First-principles data

formula, space group, functional, remark, E_form [eV atom⁻¹]
orthorhombic MgPb₄S₅, Immm, LDA, doubtful: it includes the strain energy of another functional's geometry, -0.8
trigonal GaB₂P₃, P3m1, LDA, -, -0.2
cubic AgYScAl, F-43m, HSE06, -, -0.4
rhombohedral Ge₃SbGaTe₆, R3m, LDA, -, -0.1